Crystal & Space group & Method & Result \\
\hline
SrBaRu2O6 & Fm-3m, #225 & GGA-PBE & N(E) within ~0.2 eV of EF 0.493 states/eV per atom; spin polarisation in the vicinity of the Fermi level 1.69 % \\
Ga2Al3PAs4 & I-4m2, #119 & DFT-LDA & mh* (harmonic average over directions) 0.186 m_e \\